Computed values

Crystal  Space group  System  Method  Result
AlGa₂ScO₆  #15  -  r2SCAN meta-GGA  average volume per atom 10.7 Å³/atom
Hg₃Bi₂S₂Cl₈  #12  for T = 300 K  r2SCAN+rVV10  upper cut-off frequency enclosing 50% of the integrated spectral thermal conductivity κ(ω) 23 cm-1; upper cut-off frequency enclosing 90% of the integrated spectral thermal conductivity κ(ω) 94 cm-1
rock-salt HfN  Fm-3m  -  r2SCAN meta-GGA  Hf-projected mean phonon frequency 134 cm-1; N-projected mean phonon frequency 493 cm-1
Sc₂Se₂S  #12  conduction electrons  HSE06 with spin–orbit coupling  thermopower S with 1e+18 carriers/cm³ at 600 K -600 μV K⁻¹; thermopower S with 1e+19 carriers/cm³ at 600 K -403 μV K⁻¹; thermopower S with 1e+20 carriers/cm³ at 600 K -212 μV K⁻¹; thermopower S with 1e+21 carriers/cm³ at 600 K -65 μV K⁻¹
Ga₃ScN₄  #8  conduction electrons  HSE06 with spin–orbit coupling  thermopower S with 1e+18 carriers/cm³ at 600 K -396 μV K⁻¹; thermopower S with 1e+19 carriers/cm³ at 600 K -206 μV K⁻¹; thermopower S with 1e+20 carriers/cm³ at 600 K -67 μV K⁻¹
YCa₂SbO₆  #7  -  r2SCAN meta-GGA  mean onsite force constant of the calcium atoms 150 N/m; mean onsite force constant of the yttrium atoms 217 N/m; mean onsite force constant of the antimony atoms 601 N/m; mean onsite force constant of the oxygen atoms 191 N/m
Zr₃As₂  #62  Zr 3d core level, reference: zirconium, in space group 194  r2SCAN meta-GGA  EB referred to the Fermi level 179.17 eV; XPS chemical shift 0.37 eV; initial-state shift 0.37 eV; core-level shift due to final-state effects 0.00 eV
copper aluminate  #8  for T = 300 K  r2SCAN meta-GGA  cubic anharmonic force as a percentage of the harmonic force at classical thermal displacements 14; four-phonon share of heat-carrying phonon scattering in per cent 7